1. CsSmS2 (R-3m), (10-11) surface, ending in half a plane of Cs over S, from the bulk band edges: r2SCAN+rVV10 (remark: 4f levels left out) electron affinity 1.95 eV
2. 3C-carborundum, Al-on-Si substitution (Al_{Si}), at the chemical potential limit most favorable to the defect: r2SCAN with HSE06 band edges defect formation energy E^f for a mid-gap Fermi level 1.12 eV
3. LaPdSb(0001) surface (P63/mmc), terminated by half a plane of La, with PdSb beneath: r2SCAN+rVV10 work function φ 1.95 eV
4. brannerite-type magnesium metavanadate, interstitial Mg (Mg_{i}), at the chemical potential limit most favorable to the defect: r2SCAN with HSE06 band edges (remark: further charges may be stable) defect formation energy of the +2 charge state for EF at the valence band edge -3.21 eV, defect formation energy of the +1 charge state for EF at the valence band edge -0.40 eV
5. CuHgSeBr (Pmma), Cu-on-Hg antisite defect (Cu_{Hg}), Wyckoff position 2f (0.25, 0.5, 0.72): r2SCAN+rVV10 with HSE06 band edges unpaired electron count at charge 0 1, unpaired electron count at charge -1 0.00
6. Mg2MnTe3(010) surface (Cc), Mg2Te2-terminated, with MgMnTe2 beneath, from the bulk band edges: r2SCAN+rVV10 IP 5.93 eV
7. C14 Laves phase TiFe2 (P63/mmc), (0001) surface, ending in half a plane of Fe over Ti: DFT-r2SCAN work function φ 3.46 eV
8. Ge3SeS2 (P21/m), Se-on-Ge antisite defect (Se_{Ge}), Wyck. 2e, frac. coords 0.34 0.25 0.83, defect's lowest-energy growth limit: r2SCAN+rVV10 with HSE06 band edges (remark: further charges may be stable) defect formation energy of the 0 charge state for EF at the valence band edge 1.68 eV, defect formation energy of the -2 charge state for EF at the valence band edge 2.16 eV